DFT results

Formula & Case & Method & Remark & Result \\
\hline
bare Mo(110) surface & reaction [C2H5O]* + Hf(NMe2)4 → NMe2* + [C2H5O]Hf(NMe2)3 (Hf(NMe2)4 = tetrakis(dimethylamido)hafnium) at a full inhibitor layer of ethanol (bound by EtOH → C2H5O* + ½ H2; 5.9 per nm²), 1.54 nm² supercell & r2SCAN+rVV10 & an unconfirmed saddle & q_Bader of the reacting Mo atom at the transition state 0.38 e; q_Bader of the reacting O atom at the transition state -1.21 e; q_Bader of the reacting Hf atom at the transition state 2.43 e; q_Bader of the reacting N atom at the transition state -1.18 e \\
bare Pt(111) surface & reaction MoCl5 → MoCl4* + Cl* at a full inhibitor layer of acetylacetone (enol) (bound by Hacac → C5H7O2* + ½ H2; 2.4 per nm²), less one molecule per cell,, 1.67 nm² supercell & r2SCAN+rVV10 & - & q_Bader of the reacting Mo atom at the transition state 1.70 e; q_Bader of the reacting Cl atom at the transition state -0.38 e \\
amorphous TiO2 with 4.1 OH nm⁻² after the reaction O-H* + MoO2Cl2 → O-MoO2Cl* + HCl & reaction MoO2Cl* + H2 → MoHOCl(OH)*, 1.46 nm² supercell & r2SCAN+rVV10 & one patch of a glass that a learned potential made; the precursor's own reaction is doubtful & q_Bader of the reacting Mo atom at the transition state 2.59 e; q_Bader of the reacting O atom at the transition state -1.04 e \\
amorphous HfO2 (6.7 OH nm⁻²) with co-adsorbed MoOCl3 and Cl from MoOCl4 dissociation & reaction MoOCl3* + H2 → MoHOCl2* + HCl, 1.19 nm² supercell & r2SCAN+rVV10 & one patch of a glass that a learned potential made; the precursor's own reaction is doubtful; the reference surface relaxed to a lower form & q_Bader of the reacting Mo atom at the transition state 2.47 e; q_Bader of the reacting Cl atom at the transition state -0.58 e \\
bare Cu(111) & reaction MoCl3* → MoCl2* + Cl* (further dissociation; following MoCl5 → MoCl4* + Cl* and then MoCl4* → MoCl3* + Cl*; the grafted Mo is bonded to four Cu of the surface), 0.88 nm² cell & r2SCAN+rVV10 & - & Bader charge of reacting Mo (TS) 1.01 e; Bader charge of reacting Cl (TS) -0.56 e \\
bare cubic TaN(100), distorted & reaction MoO2Cl2 → MoOCl2* + O*, 1.54 nm² supercell & r2SCAN+rVV10 & its electronic state is in doubt; other bonds change too; the ideal slab's distortion is peculiar to this cell; the saddle may be that of another motion & q_Bader of the reacting Mo atom at the transition state 1.08 e; q_Bader of the reacting O atom at the transition state -0.98 e \\
bare Ru(0001) surface & reaction MoO2Cl2 → MoO2Cl* + Cl* at a full inhibitor layer of (dimethylamino)trimethylsilane (bound by SiMe3(NMe2) → SiC5H14N* + ½ H2; 1.9 per nm²), 1.57 nm² supercell & r2SCAN+rVV10 & the inhibitors move aside, over an unknown barrier & q_Bader of the reacting Mo atom at the transition state 1.87 e; q_Bader of the reacting Cl atom at the transition state -0.55 e \\
non-crystalline Al2O3 with 7.2 surface OH groups per square nanometer & reaction O-H* + Mo(NtBu)2(NMe2)2 → O-Mo(NtBu)(NHtBu)(NMe2)2* (Mo(NtBu)2(NMe2)2 = bis(tert-butylimido)bis(dimethylamido)molybdenum), 2.22 nm² supercell & r2SCAN+rVV10 & one patch of a glass that a learned potential made; the slab has a lower form & q_Bader of the reacting Mo atom at the transition state 2.36 e; q_Bader of the reacting N atom at the transition state -1.16 e \\
AlN(0001), with NH2 on three in four of the top Al atoms and NH3 on the rest, carrying the product of N-H* + Mo(NtBu)2(NMe2)2 → N-Mo(NtBu)2(NMe2)* + HNMe2 & reaction Mo(NtBu)2(NMe2)* + H2 → MoH(NtBu)2* + HNMe2, 1.00 nm² cell & r2SCAN+rVV10 & the polar slab has an unscreened field; the precursor's own reaction is doubtful; the reference surface relaxed to a lower form & q_Bader of the reacting Mo atom at the transition state 2.22 e; q_Bader of the reacting N atom at the transition state -1.19 e \\
bare W(110) surface & reaction Mo(CO)6 → Mo(CO)5* + CO* at a full inhibitor layer of bis(dimethylamino)dimethylsilane (bound by SiMe2(NMe2)2 → SiC4H12N* + C2H6N*; 1.3 per nm²), 1.48 nm² supercell & r2SCAN+rVV10 & other bonds change too; the inhibitors move aside, over an unknown barrier & q_Bader of the reacting Mo atom at the transition state 1.34 e; q_Bader of the reacting C atom at the transition state 0.20 e \\